At the the study of doping limits (r2SCAN+rVV10, against HSE06's band edges) level, InAl3Sb4 [P-43m] shows an n-type Fermi-level pinning position below the conduction band edge of -0.06 eV, a p-type Fermi-level pinning energy above the valence-band maximum of -0.49 eV and a lower of the n-type and p-type doping limits of -0.49 eV.
At the the study of doping limits (r2SCAN, against HSE06's band edges) level, MgCd2ZnTe4 [I-4] shows an n-type Fermi-level pinning position below the conduction band edge of -0.05 eV, a p-type Fermi-level pinning energy above the valence-band maximum of -0.07 eV and a max(n-type doping limit below CBM, p-type doping limit above VBM) of -0.05 eV.